First-principles data

At the detailed balance with unit sticking on r2SCAN+rVV10//rev-vdW-DF2 level, Mo(C6H6)2 adsorbed on Mo(321) (remark: the same calculation in rev-vdW-DF2 missed its lab check on binding energies; an adsorbate's ring lies on the surface, and has nearly left its metal) shows a log10 of the rate constant for desorption in s⁻¹ at 200 °C of -46.6, a log10 of the rate constant for desorption in s⁻¹ at 300 °C of -35.5 and a log10 of the rate constant for desorption in s⁻¹ at 400 °C of -27.7.
According to detailed balance with unit sticking on optB88-vdW//rev-vdW-DF2, Al(N(CH3)2)Cl2 fragment on the aluminum/Ru-terminated RuAl(110) surface (remark: the same calculation in rev-vdW-DF2 missed its lab check on binding energies) has a log10 of the rate constant for desorption in s⁻¹ at 200 °C of -9.5, a log10 of the rate constant for desorption in s⁻¹ at 300 °C of -4.7 and a log10 of the rate constant for desorption in s⁻¹ at 400 °C of -1.3.
According to detailed balance with unit sticking on RPBE//rev-vdW-DF2, AlH2F adsorbed on Al-terminated Ni2Al3(10-11) (remark: the same calculation in rev-vdW-DF2 missed its lab check on binding energies) has a log10 of the rate constant for desorption in s⁻¹ at 200 °C of -2.1, a log10 of the rate constant for desorption in s⁻¹ at 300 °C of 1.2 and a log10 of the rate constant for desorption in s⁻¹ at 400 °C of 3.5.
At the detailed balance with unit sticking on rev-vdW-DF2 level, Al(CH3)2Cl adsorbed on Al/Cu-terminated θ-CuAl2(101) (remark: this method missed its lab check on binding energies) shows a log10 of the rate constant for desorption in s⁻¹ at 200 °C of 4.3, a log10 of the rate constant for desorption in s⁻¹ at 300 °C of 6.4 and a log10 of the rate constant for desorption in s⁻¹ at 400 °C of 7.9.
According to detailed balance with unit sticking on rev-vdW-DF2, C2H6 on aluminum-terminated D0₂₃-structured ZrAl3(110) (remark: this method missed its lab check on binding energies) has a log10 of the rate constant for desorption in s⁻¹ at 200 °C of 11.8, a log10 of the rate constant for desorption in s⁻¹ at 300 °C of 12.0 and a log10 of the rate constant for desorption in s⁻¹ at 400 °C of 12.1.
At the detailed balance with unit sticking on r2SCAN+rVV10//rev-vdW-DF2 level, adsorbed SiBr3Cl on the silicon-terminated (210) surface of HfSi (indexed with b < c < a) (remark: the same calculation in rev-vdW-DF2 missed its lab check on binding energies) shows a log10 of the rate constant for desorption in s⁻¹ at 200 °C of 8.2, a log10 of the rate constant for desorption in s⁻¹ at 300 °C of 9.7 and a log10 of the rate constant for desorption in s⁻¹ at 400 °C of 10.6.
According to detailed balance with unit sticking on r2SCAN+rVV10//rev-vdW-DF2, HiPr-amd adsorbed on Al/Cu-terminated η2-CuAl(001) (axes b < c < a) (HiPr-amd: N,N'-diisopropylacetamidine) (remark: the same calculation in rev-vdW-DF2 missed its lab check on binding energies) has a log10 of the rate constant for desorption in s⁻¹ at 200 °C of -0.9, a log10 of the rate constant for desorption in s⁻¹ at 300 °C of 2.8 and a log10 of the rate constant for desorption in s⁻¹ at 400 °C of 5.4.
According to detailed balance with unit sticking on optB88-vdW//rev-vdW-DF2, HCOOH adsorbed on the Ir(100) surface (remark: the same calculation in rev-vdW-DF2 missed its lab check on binding energies) has a log10 of the rate constant for desorption in s⁻¹ at 200 °C of 7.6, a log10 of the rate constant for desorption in s⁻¹ at 300 °C of 9.1 and a log10 of the rate constant for desorption in s⁻¹ at 400 °C of 10.1.